Simulation summary

With PBEsol+D3(BJ), we obtain for CdHgO2 (space group Pmmn) (remark: doubtful: it includes the strain energy of another functional's geometry) an energy of mixing from HgO and CdO in the Pnma structure of 67.29 meV/atom.

Calculations on the (001) face of LaRhSi2 (space group Cmcm) (6.3 Å film) with GGA-PBEsol yield a calculated band gap of 0.0 eV. In the lab, bulk LaRhSi2 (oC16 (CeNiSi2 type), Cmcm) shows a band gap of 0 eV (a metal, no gap).

With r²SCAN, we obtain for a neutral interstitial H atom in La2HfO5 (space group Cmcm) (48-atom cell) a largest shift of a host atom of 0.910 Å.

Calculations on Mg6Pd5Sn (space group Immm) with HSE yield a calculated band gap of 0.0 eV.

Calculations on the (110) face of HfRhPdSn (space group F-43m) (4.6 Å film) with HSE yield a density of states within about 0.2 eV of the Fermi level of 0.522 states/eV per atom.

Calculations on a Co-on-Pt substitution in SrMgHfPt2 (space group I-4m2) (1 in 10) with GGA-PBEsol yield a substitution energy of 2.2 eV.

Calculations on the (110) face of Ta5WC6 (space group C2/m) (8.9 Å film) with HSE yield a work function of 3.8 eV.

With r²SCAN, we obtain for a Ge-on-Si substitution in ZrCoSi (space group Pnma) (25% Ge) a density of states within about 0.4 eV of the Fermi level of 0.658 states/eV per atom.